Mg3InN (Pm-3m, no. 221) / DFT (r2SCAN) / K0 77 GPa
CdAlPSe (R3m, no. 160) / DFT (r2SCAN) / K0 69 GPa
Sr5Mn5O13 (P4/m, no. 83) / DFT (r2SCAN) / K0 137 GPa
SrSeO4 (P21/c, no. 14) / DFT (r2SCAN) / K0 61 GPa
Mg3In2Se6 (Cc) / DFT (r2SCAN) / K0 33 GPa
hexagonal MnPtGa (P63/mmc) / DFT (r2SCAN) / K0 150 GPa
Y4AgTe (P21/m) / r²SCAN+rVV10 / K0 59 GPa
triple perovskite Ba3CoNb2O9 / r²SCAN+U / K0 147 GPa
TiNb5C5 (Cm, no. 8) / DFT (r2SCAN) / K0 246 GPa
TaCd7Zn8Sn16Sb32 (P-4, no. 81) / r²SCAN+rVV10 / K0 46 GPa
Cu2SiTe2S (Imm2) / r²SCAN+rVV10 / K0 69 GPa
BaAu2SiSe4 (C2221, no. 20) / r²SCAN+rVV10 / K0 36 GPa